HISS gives Si on Ga's site next to a vacancy of Ga in InGaZnO4 in P2/m (with its cations ordered, net spin 1 μB at charge +1 and 0 μB at charge 0) (remark: one charge is never the lowest (negative U); from an extrapolated curve; such barriers missed their lab check, and real ones can be far lower) a hole capture barrier Eb (classical, CCD, initial charge state q = 0) of 0.07 eV.
DD-r²SCAN gives the hydrogen–arsenic complex (H_i–As_C) in C in Fd-3m (total magnetic moment 0 μB for q = +2 and 1 μB for q = +1) (remark: the pair isn't bound at some charges; such barriers missed their lab check, and real ones can be far lower) a hole capture barrier Eb (classical, CCD, initial charge state q = +1) of 0.45 eV.
DD-r²SCAN predicts that vanadium (V, which isn't a vacancy) on Sn's site in rutile SnO2 in P42/mnm (net spin 0 μB at charge +1 and 1 μB at charge 0) (remark: such barriers missed their lab check, and real ones can be far lower) has a classical thermal barrier for electron capture from the 1D configuration-coordinate model, starting charge state +1 of 0.34 eV, a ΔEb for e⁻ capture (Marcus), initial charge state +1 of 0.54 eV, a hole capture barrier Eb (classical, CCD, initial charge state q = 0) of 0.10 eV and a Marcus hole-capture barrier, q = 0 of 0.02 eV.
HISS gives the sulfur–indium complex (S_Si–In_Si) in Si-I (total magnetic moment 0 μB for q = +1 and 1 μB for q = 0) (remark: from an extrapolated curve; such barriers missed their lab check, and real ones can be far lower) a classical thermal barrier for electron capture from the 1D configuration-coordinate model, starting charge state +1 of 0.12 eV.
HSE06 gives the hydrogen–nitrogen complex (H_i–N_O) in beta-Ga2O3 in C2/m (O site with Ga coordination number 3 and average bond distance 1.87 Å, supercell moment 1 μB for charge +1, 0 μB for charge 0, metastable atomic arrangement for charge 0) (remark: one charge is never the lowest (negative U); the host also self-traps holes; such barriers missed their lab check, and real ones can be far lower) a hole capture barrier Eb (classical, CCD, initial charge state q = 0) of 0.60 eV and a Marcus hole-capture barrier, q = 0 of 0.51 eV.
DD-r²SCAN gives the vacancy–boron complex (V_N–B_Al) in wurtzite AlN (total spin moment of 1 μB in the -2 charge state and 0 μB in the -3 charge state, with a metastable structure in the -2 charge state) (remark: it has rearranged away from the named sites; one charge is never the lowest (negative U); the same atoms are lower as another defect; such barriers missed their lab check, and real ones can be far lower) a classical thermal barrier for electron capture from the 1D configuration-coordinate model, starting charge state -2 of 0.00 eV and a ΔEb for e⁻ capture (Marcus), initial charge state -2 of 0.00 eV.
r2SCAN predicts that Ti on Hf's site next to interstitial H in monoclinic HfO2 in P21/c (net spin 1 μB at charge 0 and 0 μB at charge -1, in a metastable form at charge 0) (remark: one charge is never the lowest (negative U); one vibration describes it poorly; the host also self-traps holes; such barriers missed their lab check, and real ones can be far lower) has a hole capture barrier Eb (classical, CCD, initial charge state q = -1) of 0.15 eV.
r2SCAN gives As on O's site in bixbyite In2O3 in Ia-3 (net spin 0 μB at charge +3 and 1 μB at charge +2, in a metastable form at charge +3) (remark: it has rearranged away from the named sites; a lower electronic state was found; one charge is never the lowest (negative U); one vibration describes it poorly; the host also self-traps holes; such barriers missed their lab check, and real ones can be far lower) a hole capture barrier Eb (classical, CCD, initial charge state q = +2) of 0.21 eV.
DD-r²SCAN predicts that vanadium incorporated on the silicon sublattice in Si2N2O in Cmc2_1 (total magnetic moment 0 μB for q = +1 and 1 μB for q = 0) (remark: such barriers missed their lab check, and real ones can be far lower) has a hole capture barrier Eb (classical, CCD, initial charge state q = 0) of 0.35 eV and a Marcus hole-capture barrier, q = 0 of 0.31 eV.
HSE06 predicts that the fluorine–aluminum complex (F_i–Al_Si) in alpha-quartz SiO2 (total magnetic moment 1 μB for q = -1 and 0 μB for q = -2) (remark: it has rearranged away from the named sites; the pair isn't bound at some charges; such barriers missed their lab check, and real ones can be far lower) has a classical thermal barrier for electron capture from the 1D configuration-coordinate model, starting charge state -1 of 0.45 eV and a ΔEb for e⁻ capture (Marcus), initial charge state -1 of 0.82 eV.
HSE06 predicts that Ge on La's site in hexagonal La2O3 in P-3m1 (net spin 0 μB at charge +1 and 1 μB at charge 0) (remark: one charge is never the lowest (negative U); the host also self-traps holes; such barriers missed their lab check, and real ones can be far lower) has a hole capture barrier Eb (classical, CCD, initial charge state q = 0) of 0.71 eV.
DD-r²SCAN gives lead incorporated on the aluminum sublattice (Pb_Al) in alpha-Al2O3 (total magnetic moment 0 μB for q = +1 and 1 μB for q = 0) (remark: such barriers missed their lab check, and real ones can be far lower) a classical thermal barrier for electron capture from the 1D configuration-coordinate model, starting charge state +1 of 1.50 eV, a ΔEb for e⁻ capture (Marcus), initial charge state +1 of 1.63 eV and a Marcus hole-capture barrier, q = 0 of 1.95 eV.
r2SCAN gives the vacancy–copper complex (V_O–Cu_Zn) in wurtzite ZnO in P6_3mc (total magnetic moment 1 μB for q = 0 and 0 μB for q = -1) (remark: one charge is never the lowest (negative U); from an extrapolated curve; such barriers missed their lab check, and real ones can be far lower) a hole capture barrier Eb (classical, CCD, initial charge state q = -1) of 0.03 eV.
DD-r²SCAN predicts that a vacancy of O next to interstitial H in HfZrO4 in Pc (on the O site with 2 Hf + 2 Zr neighbours at a mean 2.19 Å, net spin 0 μB at charge -1 and 1 μB at charge -2, in a metastable form at charge -2) (remark: from an extrapolated curve; such barriers missed their lab check, and real ones can be far lower) has a classical thermal barrier for electron capture from the 1D configuration-coordinate model, starting charge state -1 of 0.01 eV and a ΔEb for e⁻ capture (Marcus), initial charge state -1 of 0.01 eV.
r2SCAN gives nitrogen incorporated on the oxygen sublattice (N_O) in anatase TiO2 (total spin moment of 1 μB in the +6 charge state and 0 μB in the +5 charge state, with a metastable structure in the +6 charge state) (remark: it has rearranged away from the named sites; one charge is never the lowest (negative U); an unsure charge correction; the carrier changes its orbital on the way; one charge would lose its carrier to a band; such barriers missed their lab check, and real ones can be far lower) a classical thermal barrier for electron capture from the 1D configuration-coordinate model, starting charge state +6 of 0.48 eV.
HISS gives P on N's site next to a vacancy of Ga in wurtzite GaN in P63mc (net spin 1 μB at charge -2 and 0 μB at charge -3) (remark: the same atoms are lower as another defect; such barriers missed their lab check, and real ones can be far lower) a classical thermal barrier for electron capture from the 1D configuration-coordinate model, starting charge state -2 of 0.04 eV and a ΔEb for e⁻ capture (Marcus), initial charge state -2 of 0.05 eV.
HISS predicts that an arsenic interstitial (As_i) in zinc-blende GaAs (total spin moment of 0 μB in the +1 charge state and 1 μB in the 0 charge state, with a metastable structure in the +1 charge state) (remark: such barriers missed their lab check, and real ones can be far lower) has a hole capture barrier Eb (classical, CCD, initial charge state q = 0) of 0.07 eV and a Marcus hole-capture barrier, q = 0 of 0.05 eV.
HSE06 predicts that interstitial hydrogen (H_i) in cubic ZnSe (total magnetic moment 0 μB for q = +1 and 1 μB for q = 0) (remark: a lower electronic state was found; one charge is never the lowest (negative U); one vibration describes it poorly; from an extrapolated curve; such barriers missed their lab check, and real ones can be far lower) has a classical thermal barrier for electron capture from the 1D configuration-coordinate model, starting charge state +1 of 0.40 eV.
r2SCAN predicts that Ti on Zr's site in monoclinic ZrO2 in P21/c (net spin 0 μB at charge 0 and 1 μB at charge -1) (remark: the host also self-traps holes; such barriers missed their lab check, and real ones can be far lower) has a hole capture barrier Eb (classical, CCD, initial charge state q = -1) of 2.11 eV.
HSE06 predicts that molybdenum incorporated on the cadmium sublattice (Mo_Cd) in zinc-blende CdTe in F-43m (total magnetic moment 2 μB for q = +2 and 3 μB for q = +1) (remark: from an extrapolated curve; such barriers missed their lab check, and real ones can be far lower) has a classical thermal barrier for electron capture from the 1D configuration-coordinate model, starting charge state +2 of 0.48 eV and a hole capture barrier Eb (classical, CCD, initial charge state q = +1) of 0.00 eV.
r2SCAN gives technetium incorporated on the silicon sublattice (Tc_Si) in β-Si3N4 (total magnetic moment 1 μB for q = +2 and 2 μB for q = +1) (remark: one charge would lose its carrier to a band; such barriers missed their lab check, and real ones can be far lower) a hole capture barrier Eb (classical, CCD, initial charge state q = +1) of 0.23 eV.
r2SCAN gives the vacancy–aluminum complex (V_Si–Al_Si) in 4H-SiC (hk configuration on Si sites, total magnetic moment 3 μ_B for q = -2 and 2 μ_B for q = -3) (remark: the spin is unsure; the pair isn't bound at some charges; such barriers missed their lab check, and real ones can be far lower) a classical thermal barrier for electron capture from the 1D configuration-coordinate model, starting charge state -2 of 0.00 eV and a ΔEb for e⁻ capture (Marcus), initial charge state -2 of 0.00 eV.
r2SCAN gives a missing oxygen atom (V_O) in wurtzite BeO in P6_3mc (total magnetic moment 0 μB for q = 0 and 1 μB for q = -1) (remark: one charge is never the lowest (negative U); from an extrapolated curve; such barriers missed their lab check, and real ones can be far lower) a classical thermal barrier for electron capture from the 1D configuration-coordinate model, starting charge state 0 of 0.07 eV and a ΔEb for e⁻ capture (Marcus), initial charge state 0 of 0.08 eV.
HISS predicts that cobalt incorporated on the hafnium sublattice (Co_Hf) in zircon-type HfSiO4 (total magnetic moment 6 μB for q = +1 and 5 μB for q = 0) (remark: the same atoms are lower as another defect; the spin is unsure; from an extrapolated curve; such barriers missed their lab check, and real ones can be far lower) has a hole capture barrier Eb (classical, CCD, initial charge state q = 0) of 0.05 eV and a Marcus hole-capture barrier, q = 0 of 0.05 eV.